Zr4O5N2 (I4cm), calculated at 600 K / r²SCAN / phononic part of the thermal conductivity: 3.8 W/m·K / κ_L (isotopically pure): 3.8 W/m·K / κ_ph with boundary scattering for 100 nm grains: 3.0 W/m·K / thermal diffusivity α (lattice only): 1.2 mm²/s / constant-volume volumetric heat capacity ρc_v: 3.20 MJ/(m³ K) / anharmonic phonon line width in % of frequency (heat-capacity-weighted average): 5.8
LiMnO4·3H2O (P63mc) / r2SCAN+rVV10 / volume per atom: 8.7 A^3/atom